Computed values

Compound, System, Theory, Remark, Result
amorphous In-Ga-Zn oxide (In:Ga:Zn = 1:3:2), "O atom (neighbours Ga at 1.81 Å (which has 4 O), Zn at 1.93 Å (4 O), In at 2.09 Å (5 O)), defect-free, quenched sample 4", LAK ΔSCF on r2SCAN geometries, not checked against measurements; a learned potential made the glass, "O 1s chemical shift in binding energy, referenced to the average of all O sites in the defect-free film -0.23 eV"
amorphous InGaZnO4 quenched at 270 K/ps, "O atom (of a hydroxyl; neighbours Zn at 2.15 Å (which has 3 O), In at 2.18 Å (6 O), In at 2.37 Å (5 O); H at 0.977 Å; 0.98 Å from the defect) at interstitial H (charge -1; as a hydroxyl; nearest metals Ga at 2.4 Å, In at 2.5 Å, Zn at 2.5 Å, In at 2.8 Å and In at 2.8 Å)", HSE06 ΔSCF on r2SCAN geometries, "a learned potential made the glass; metals trap two of the electrons, and in HSE06 such forms are almost never as stable as charge +1; includes a lasting rearrangement of the glass; without the cell's charged background, about 0.2 eV higher per unit of positive charge", "O 1s chemical shift in binding energy, referenced to the average of all O sites in the defect-free film 0.98 eV"
(001)-oriented monoclinic HfO2 between (001)-oriented Ti3AlC electrodes, O atom (bonded to 3 Hf at 1.99 to 2.12 Å; 3.0 Å from the defect's centre; 4.3 Å into the monoclinic HfO2(001) from the electrode's outer plane) at Al on Hf's site (2.8 Å into the monoclinic HfO2(001) from the electrode's outer plane) in a stack, LAK ΔSCF on r2SCAN geometries, atoms' shifts narrowly missed their lab check; one small model of the interface; the stack's own moments are left out, O 1s BE shift vs. the same atom without the defect -0.65 eV
4H-SiC, "O(C)–O(C) pair, 4H polytype, charge +2, on the C site with 4 Si at 1.88 to 1.90 Å, atom: O with 3 Si at 1.85 to 1.86 Å, part of the defect", HSE06 ΔSCF on r2SCAN geometries, such values missed their lab check, O 1s binding energy minus that of oxygen substituting for carbon in charge state +2 -0.39 eV